Relaxed structures from a DFT study of these cases:
- the (103)[010] symmetric tilt grain boundary in C11b MoSi2; pulled along its normal at 0 K with the lateral lattice held, 36-site bicrystal 3.2 Å across at its narrowest with boundaries 12 Å apart
- a perfect crystal of C11b MoSi2; pulled normal to (103) at 0 K with the lateral lattice held and no shear, in its smallest cell

They can include metastable forms, forms that only their symmetry keeps from distorting, and reference structures, such as a clean host or a free molecule. Many lattices were held, and may come from another functional. Learned potentials proposed many of the starting structures, and made any amorphous part.

A periodic cell (12 Mo and 24 Si atoms), relaxed in RPBE with the lattice held, which leaves a tensile stress of 19.0 GPa along z:
36
Lattice="3.2325 0 0 1.6163 6.2519 0 0 0 25.9472" pbc="T T T"
Si 2.425 0.209 0
Si 0.808 2.321 0
Mo 2.425 4.363 0
Mo 2.427 1.865 2.21
Si 4.042 3.941 2.152
Si 2.426 6.048 2.188
Si 0.809 1.449 4.317
Mo 4.042 5.623 4.337
Si 2.425 3.546 4.357
Si 2.425 1.041 6.513
Mo 0.809 3.115 6.487
Si 2.425 5.189 6.46
Mo 0.809 0.607 8.637
Si 2.425 2.684 8.617
Si 4.041 4.781 8.657
Si 2.425 0.182 10.784
Si 0.809 2.289 10.822
Mo 2.425 4.364 10.764
Mo 2.424 1.867 12.974
Si 4.039 3.909 12.974
Si 2.423 6.022 12.973
Si 0.808 2.29 15.125
Si 2.424 0.182 15.163
Mo 2.424 4.365 15.184
Mo 0.808 0.608 17.311
Si 2.425 2.685 17.33
Si 4.04 4.782 17.291
Si 2.425 1.042 19.433
Mo 0.808 3.116 19.461
Si 2.424 5.19 19.487
Si 0.808 1.449 21.63
Si 2.425 3.547 21.591
Mo 4.041 5.623 21.611
Mo 2.425 1.865 23.737
Si 4.041 3.941 23.796
Si 2.425 6.047 23.758

A periodic cell (12 Mo and 24 Si atoms), relaxed in RPBE with the lattice held, which leaves a tensile stress of 24.5 GPa along z:
36
Lattice="3.2325 0 0 1.6163 6.2519 0 0 0 26.6816" pbc="T T T"
Si 2.424 0.241 0.001
Si 0.808 2.313 -0.001
Mo 2.423 4.366 0.001
Si 4.04 3.941 2.203
Mo 2.423 1.87 2.333
Si 2.423 6.062 2.275
Si 0.807 1.454 4.451
Si 2.423 3.549 4.492
Mo 4.039 5.624 4.477
Si 2.423 5.189 6.64
Si 2.423 1.044 6.7
Mo 0.807 3.117 6.67
Si 2.423 2.685 8.849
Mo 0.807 0.609 8.864
Si 4.039 4.779 8.889
Mo 2.423 4.363 11.008
Si 2.423 0.172 11.066
Si 0.807 2.292 11.138
Mo 2.423 1.866 13.342
Si 4.039 3.92 13.34
Si 2.423 5.991 13.342
Si 0.807 2.292 15.544
Si 2.423 0.171 15.617
Mo 2.423 4.362 15.676
Mo 0.807 0.609 17.819
Si 2.423 2.684 17.834
Si 4.039 4.778 17.794
Si 2.423 1.044 19.982
Mo 0.807 3.117 20.013
Si 2.423 5.189 20.043
Si 0.807 1.454 22.231
Si 2.423 3.548 22.191
Mo 4.039 5.624 22.207
Mo 2.423 1.87 24.351
Si 2.423 6.061 24.407
Si 4.039 3.942 24.479

A periodic cell (12 Mo and 24 Si atoms), relaxed in RPBE with the lattice held, which leaves a tensile stress of 28.6 GPa along z:
36
Lattice="3.2325 0 0 1.6163 6.2519 0 0 0 27.416" pbc="T T T"
Si 0.805 2.305 0.002
Mo 2.421 4.372 -0.002
Si 4.037 3.946 2.251
Si 2.421 6.08 2.366
Mo 2.421 1.884 2.463
Si 0.805 1.463 4.586
Si 2.421 3.556 4.627
Mo 4.037 5.63 4.62
Mo 4.037 3.121 6.85
Si 2.421 5.191 6.818
Si 2.421 1.05 6.884
Mo 0.804 0.611 9.081
Si 2.421 2.685 9.076
Si 4.037 4.778 9.117
Mo 2.421 4.358 11.236
Si 2.42 0.161 11.336
Si 0.805 2.297 11.456
Mo 2.421 1.868 13.707
Si 4.037 3.935 13.716
Si 2.42 5.967 13.704
Si 0.805 2.293 15.96
Si 2.421 0.159 16.075
Mo 2.421 4.356 16.172
Mo 0.805 0.61 18.328
Si 2.421 2.684 18.336
Si 4.037 4.777 18.295
Si 2.421 1.048 20.527
Mo 4.037 3.119 20.559
Si 2.421 5.189 20.593
Si 0.805 1.461 22.825
Si 2.421 3.554 22.784
Mo 4.037 5.629 22.79
Mo 2.421 1.882 24.946
Si 2.421 6.079 25.045
Si 4.037 3.943 25.163
Si 2.422 0.272 27.413

A periodic cell (12 Mo and 24 Si atoms), relaxed in RPBE with the lattice held, which leaves a tensile stress of 30.1 GPa along z:
36
Lattice="3.2325 0 0 1.6163 6.2519 0 0 0 27.7831" pbc="T T T"
Si 2.425 0.283 0
Si 0.808 2.296 0.019
Mo 2.424 4.37 0.004
Si 4.041 3.947 2.28
Si 2.425 6.088 2.425
Mo 2.425 1.89 2.541
Si 0.809 1.466 4.663
Si 2.425 3.559 4.706
Mo 4.041 5.633 4.703
Mo 0.808 3.121 6.948
Si 2.424 5.19 6.915
Si 2.425 1.051 6.983
Mo 0.808 0.608 9.193
Si 2.424 2.682 9.191
Si 4.041 4.775 9.235
Mo 2.424 4.352 11.354
Si 2.424 0.153 11.473
Si 0.808 2.297 11.623
Mo 2.424 1.868 13.894
Si 4.04 3.943 13.904
Si 2.423 5.956 13.892
Si 0.808 2.294 16.168
Si 2.423 0.151 16.314
Mo 2.424 4.35 16.429
Mo 0.808 0.607 18.591
Si 2.424 2.681 18.595
Si 4.04 4.774 18.552
Si 2.424 1.048 20.804
Mo 0.808 3.118 20.836
Si 2.424 5.187 20.872
Si 0.808 1.463 23.124
Si 2.425 3.556 23.082
Mo 4.041 5.63 23.082
Mo 2.424 1.886 25.241
Si 2.425 6.085 25.361
Si 4.041 3.94 25.516

A periodic cell (12 Mo and 24 Si atoms), relaxed in RPBE with the lattice held, which leaves a tensile stress of 30.7 GPa along z:
36
Lattice="3.2325 0 0 1.6163 6.2519 0 0 0 27.9667" pbc="T T T"
Si 2.423 0.291 0.009
Si 0.806 2.296 -0.003
Mo 2.422 4.373 0.008
Si 4.038 3.943 2.288
Si 2.422 6.091 2.458
Mo 2.422 1.892 2.586
Si 0.806 1.468 4.702
Si 2.422 3.56 4.749
Mo 4.038 5.634 4.749
Si 2.422 1.05 7.033
Mo 4.038 3.12 7
Si 2.422 5.19 6.964
Si 2.422 2.68 9.247
Mo 0.806 0.606 9.25
Si 4.038 4.773 9.294
Mo 2.422 4.348 11.415
Si 2.421 0.149 11.538
Si 0.806 2.295 11.701
Mo 2.422 1.872 13.987
Si 4.038 3.95 13.968
Si 2.421 5.954 13.993
Si 0.806 2.304 16.267
Si 2.422 0.154 16.444
Mo 2.422 4.353 16.573
Mo 0.806 0.609 18.734
Si 2.423 2.683 18.731
Si 4.039 4.776 18.688
Si 2.422 1.055 20.95
Mo 4.039 3.124 20.986
Si 2.422 5.194 21.017
Si 2.423 3.564 23.232
Mo 4.039 5.639 23.235
Si 0.806 1.472 23.28
Mo 2.423 1.897 25.4
Si 2.423 6.095 25.523
Si 4.039 3.949 25.689

A periodic cell (1 Mo and 2 Si atoms), relaxed in r2SCAN with the lattice held, which leaves a tensile stress of 0.1 GPa along z:
3
Lattice="0 -2.4847 2.0224 3.2037 0 0 1.6018 3.7115 2.0224" pbc="T T T"
Mo 0 0 0
Si 1.602 -0.428 2.011
Si 3.204 1.655 2.033

A periodic cell (1 Mo and 2 Si atoms), relaxed in r2SCAN with the lattice held, which leaves a tensile stress of 13.9 GPa along z:
3
Lattice="0 -2.4847 2.0831 3.2037 0 0 1.6018 3.7115 2.0831" pbc="T T T"
Mo 0 0 0
Si 1.602 -0.428 2.064
Si 3.204 1.655 2.102

A periodic cell (1 Mo and 2 Si atoms), relaxed in r2SCAN with the lattice held, which leaves a tensile stress of 24.7 GPa along z:
3
Lattice="0 -2.4847 2.1437 3.2037 0 0 1.6018 3.7115 2.1437" pbc="T T T"
Mo 0 0 0
Si 1.602 -0.429 2.114
Si 3.204 1.655 2.173

A periodic cell (1 Mo and 2 Si atoms), relaxed in r2SCAN with the lattice held, which leaves a tensile stress of 32.7 GPa along z:
3
Lattice="0 -2.4847 2.2044 3.2037 0 0 1.6018 3.7115 2.2044" pbc="T T T"
Mo 0 0 0
Si 1.602 -0.429 2.161
Si 3.204 1.656 2.248

A periodic cell (1 Mo and 2 Si atoms), relaxed in r2SCAN with the lattice held, which leaves a tensile stress of 37.9 GPa along z:
3
Lattice="0 -2.4847 2.2651 3.2037 0 0 1.6018 3.7115 2.2651" pbc="T T T"
Mo 0 0 0
Si 1.602 -0.429 2.203
Si 3.203 1.656 2.327

A periodic cell (1 Mo and 2 Si atoms), relaxed in r2SCAN with the lattice held, which leaves a tensile stress of 40.5 GPa along z:
3
Lattice="0 -2.4847 2.3257 3.2037 0 0 1.6018 3.7115 2.3257" pbc="T T T"
Mo 0 0 0
Si 1.602 -0.425 2.231
Si 3.203 1.652 2.421

A periodic cell (1 Mo and 2 Si atoms), relaxed in r2SCAN with the lattice held, which leaves a tensile stress of 40.6 GPa along z:
3
Lattice="0 -2.4847 2.3864 3.2037 0 0 1.6018 3.7115 2.3864" pbc="T T T"
Mo 0 0 0
Si 1.602 -0.416 2.242
Si 3.204 1.643 2.531

A periodic cell (1 Mo and 2 Si atoms), relaxed in r2SCAN with the lattice held, which leaves a tensile stress of 38.9 GPa along z:
3
Lattice="0 -2.4847 2.4471 3.2037 0 0 1.6018 3.7115 2.4471" pbc="T T T"
Mo 0 0 0
Si 1.602 -0.403 2.24
Si 3.204 1.63 2.654

A periodic cell (1 Mo and 2 Si atoms), relaxed in r2SCAN with the lattice held, which leaves a tensile stress of 36.3 GPa along z:
3
Lattice="0 -2.4847 2.5078 3.2037 0 0 1.6018 3.7115 2.5078" pbc="T T T"
Mo 0 0 0
Si 1.602 -0.386 2.234
Si 3.204 1.613 2.782

A periodic cell (1 Mo and 2 Si atoms), relaxed in r2SCAN with the lattice held, which leaves a tensile stress of 33.5 GPa along z:
3
Lattice="0 -2.4847 2.5684 3.2037 0 0 1.6018 3.7115 2.5684" pbc="T T T"
Mo 0 0 0
Si 1.602 -0.37 2.231
Si 3.204 1.596 2.906
